Computed values

We ran DFT (PBEsol) on the band of the Ga-O stretch of OH bonded to Ga (the higher in wavenumber of 2 such; one mode per cell) at the reacting site after the step O-ZrCl3* + H2O → O-ZrCl2(OH)* + HCl (earlier: ZrCl4 binds at O-H and loses Cl as HCl) on a-InGaZnO4 (6.9 OH/nm²) (1.2 nm² supercell) (remark: such values missed their lab check in r2SCAN+rVV10; one small patch, and a learned potential made the glass; other bonds also changed, which the equation doesn't show; the product may have lower forms) and found that its harmonic vibrational wavenumber ν̃ is 671 cm⁻¹.
We ran r²SCAN+rVV10 on the band of the antisymmetric deformation of CH3 bonded to Si (mixed with the antisymmetric deformation of CH3 bonded to N; umbrella of CH3 bonded to N; 7 modes per cell) at the reacting site after the step SiMe3(NMe2) → SiMe3* + NMe2* on clean (100) surface of copper (1.0 nm² supercell) (remark: such values missed their lab check in r2SCAN+rVV10; the product may have lower forms) and found that its intensity-weighted band centre (harmonic) is 1426 cm⁻¹ and its harmonic wavenumber with deuterium substituted for hydrogen is 1029 cm⁻¹.
When a gain peak (mostly the antisymmetric N-C stretch of CH3 bonded to N) in the infrared difference spectrum (after less before, reacting groups only, field normal to the surface, 20 cm-1 line width) of the step Ti(NMe2)4 → Ti(NMe2)3* + NMe2* on clean (111) surface of iridium (1.0 nm² supercell) is calculated with r²SCAN+rVV10 (remark: such values missed their lab check in r2SCAN+rVV10; the product may have lower forms), the harmonic vibrational wavenumber ν̃ is 1168 cm⁻¹.
We ran HSE06 at r²SCAN's lattice on the Be(Ga)–B(Ga) pair in wurtzite gallium mononitride [P63mc] (charge 0, Cs symmetry, local vibrational mode: the 2nd highest of 11, shared by the defect's Be and B) and found that its ω_harm is 805 cm⁻¹.
When the band of the Si-C stretch of CH3 bonded to Si (one mode per cell) at the reacting site after the step SiH3CH3(g) → SiH2CH3* + H* (at the two atoms of one dimer (bare Si and bare Ge)) on clean 2×1-reconstructed Si(001) surface (2.4 nm² supercell) is calculated with DFT (PBEsol) (remark: the product may have lower forms), the harmonic vibrational wavenumber ν̃ is 697 cm⁻¹.
We ran HSE06 at r²SCAN's lattice on the H(i)–Ge(Al) pair in wurtzite aluminium nitride [P63mc] (charge 0, Cs symmetry, local vibrational mode: the highest of 3, mainly a stretch of Ge-H) and found that its ω_harm is 1708 cm⁻¹.
We ran r²SCAN+rVV10 on a loss peak (mostly the O-H stretch of weakly hydrogen-bonded OH bonded to Si; the higher in wavenumber of 2 such) in the infrared difference spectrum (after less before, reacting groups only, field normal to the surface, 20 cm-1 line width) of the step O-MoOCl3* + H → O-MoOCl2* + HCl (earlier: MoOCl4 binds at O-H and loses Cl as HCl) on Q³ α-cristobalite SiO2(101) surface (4.9 SiOH nm⁻²) (1.6 nm² supercell) (remark: such values missed their lab check in r2SCAN+rVV10; the product may have lower forms) and found that its harmonic vibrational wavenumber ν̃ is 3790 cm⁻¹.
When the N(O)–Ga(Hf) pair in hafnium zirconate [Pc] (polar orthorhombic phase, Hf and Zr in alternate (001) planes, charge +3, at a 3-fold site of O, C1 symmetry, local vibrational mode: the 2nd highest of 2 found about its light atoms, an asymmetric O-N-O stretch) is calculated with RPBE at r²SCAN's lattice (remark: its lab check passed, but had no case like this; further local modes may be missing), the ω_harm is 948 cm⁻¹.
We ran PBEsol at r²SCAN's lattice on Zr on La's site next to interstitial O in hexagonal La2O3 [P-3m1] (charge +1, at a 6-fold site of O, C1 symmetry, local vibrational mode: the only one found about its light atoms, mainly a stretch of O-O) (remark: its lab check passed, but had no case like this) and found that its ω_harm is 887 cm⁻¹.
We ran DFT (PBEsol) on the band of the antisymmetric C-H stretch of CH3 bonded to C (2 modes per cell) at the reacting site after the step O-H* + Ru(EtCp)2 → O-Ru(EtCp)* + EtCpH on hydroxylated α-Al2O3(0001) with a bridging OH density of 15.3 nm⁻² (1.4 nm² supercell) (remark: such values missed their lab check in r2SCAN+rVV10; the product may have lower forms) and found that its intensity-weighted band centre (harmonic) is 3019 cm⁻¹.
When the band of the rock of CH3 bonded to N (mixed with the antisymmetric N-C stretch of CH3 bonded to N; the 2nd highest in wavenumber of 3 such; 2 modes per cell) at the reacting site after the step N-H* + HfCp(NMe2)3 → N-Hf(C5H5)(NMe2)2* + HNMe2 on (0001)-oriented β-Si3N4 with 6.0 NH2 and 6.0 NH surface species per nm² (1.5 nm² supercell) is calculated with rev-vdW-DF2 (remark: such values missed their lab check in r2SCAN+rVV10; the product may have lower forms), the intensity-weighted band centre (harmonic) is 1123 cm⁻¹.
When the band of the torsion of CH3 bonded to Si (mixed with the torsion of CH3 bonded to N; one mode per cell) at the reacting site after the step SiMe3* → SiMe2* + Me* (earlier: SiMe3(NMe2) dissociates at its bond to NMe2) on bare Ru(0001) (1.0 nm² cell) is calculated with rev-vdW-DF2 (remark: such values missed their lab check in r2SCAN+rVV10; the product may have lower forms), the harmonic vibrational wavenumber ν̃ is 359 cm⁻¹.